First-principles data

crystal & system & method & remark & ¹¹⁵In nuclear quadrupole coupling constant (C_Q) [MHz] & EFG asymmetry parameter η \\
\hline
amorphous InGaZnO4 of low density (4.75 g/cm³) & In atom (with a share of the trapped electrons; neighbours O at 2.17, 2.30 and 2.51 Å; nearest metal Zn at 3.14 Å; 3.22 Å from the defect) at an O vacancy holding one H (charge -1; as H on metal; the missing O was bonded to 2 In, 1 Ga and 1 Zn; nearest metals Zn at 2.1 Å, Ga at 2.2 Å, In at 2.6 Å, Ga at 3.2 Å and In at 3.2 Å) & LAK on r2SCAN geometries & such values missed their lab check, which had only other elements; a learned potential made the glass; it may ionize in a larger cell; metals trap two of the electrons, and in HSE06 such forms are almost never as stable as charge +1; includes a lasting rearrangement of the glass & -256 & 0.65 \\